Calculated properties

Calculations on a Si-on-C substitution (site 2 of 2) in HfTi7C2N2 (Pmm2, no. 25) (1/8 substitution) with DFT-r2SCAN yield a density of states within about 0.4 eV of the Fermi level of 0.531 states/eV per atom.
With PET-OMat-S (machine-learned potential), we obtain for neutral antisite Sb on the Hf sublattice in Ca2HfZrSb4 (P2/m, no. 10) (pure-element reservoirs, 32-atom supercell) a defect formation energy of 1.9 eV.
With DFT-PBEsol, we obtain for CaMg5Se6 (C2/m, no. 12) a theoretical smallest direct gap of 2.392 eV.
Calculations on a (001)-oriented surface of TeSe (P212121, no. 19) (16.8 Å thin film) with DFT-PBEsol yield a mean distance to the nearest neighbour of 2.567 Å, a distance between the film's outermost nuclei of 15.20 Å and a shortest distance between two atoms of 2.526 Å.
With r2SCAN+rVV10, we obtain for a sheet of GeO (Imm2) (1 layer) a mean distance to the nearest neighbour of 1.933 Å, a height between the outermost atoms of 2.310 Å, a lattice constant a of 2.956 Å and a lattice constant b of 4.191 Å.
Calculations on Ti2NiAl (I4/mmm, no. 139) with DFT-r2SCAN yield a lattice constant a of 4.141 Å and a lattice constant c of 13.54 Å.
With r2SCAN+SOC, we obtain for a Pt-on-Ir substitution in Ca2La2Ir (P2/m, no. 10) (1/6 substitution) a density of states within about 0.4 eV of the Fermi level of 0.935 states/eV per atom.
Calculations on a (010)-oriented surface of Ba3NF3 (P21/m, no. 11) (8.0 Å thin film) with DFT-PBEsol yield an electron affinity of 1.2 eV.